Calculated properties

| compound | case | method | remark | d_min(O_ads-Hf_surf) [Å] | length of the shortest N-H···O H-bond, measured from the surface H atom to the acceptor [Å] | maximum change in Ru–O bond length upon adsorption [Å] |
|---|---|---|---|---|---|---|
| RuO₄ adsorbed at aminated monoclinic HfO₂(001) (bridging NH₂: 3.8 nm⁻², bridging OH: 3.8 nm⁻²) | molecular adsorption, coverage 0.95 nm⁻² | r2SCAN+rVV10 | the surface is metastable, as it has a lower form | 2.38 | 2.12 | 0.025 |